{"compound": "orthorhombic TaNbAsP", "space_group": "Imm2", "system": "+1.5% (010) biaxial strain", "method": "PET-OMat-S (machine-learned potential)", "strain energy [meV/atom]": 6.037, "avg. in-plane stress (+ = tension) [GPa]": 3.737}
{"compound": "hexagonal CdZnSe2", "space_group": "P63mc", "system": "-1.5% (0001) biaxial strain", "method": "PET-OMat-S (machine-learned potential)", "strain energy [meV/atom]": 3.385, "avg. in-plane stress (+ = tension) [GPa]": -1.372}
{"compound": "monoclinic Sn2GeSi7", "space_group": "Cm", "system": "+2% (010) biaxial strain", "method": "PET-OMat-S (machine-learned potential)", "strain energy [meV/atom]": 8.591, "avg. in-plane stress (+ = tension) [GPa]": 2.902}
{"compound": "hexagonal InGaSSe", "space_group": "P-6m2", "system": "+1.5% (0001) biaxial strain", "method": "r2SCAN+D4", "strain energy [meV/atom]": 3.760, "avg. in-plane stress (+ = tension) [GPa]": 1.533}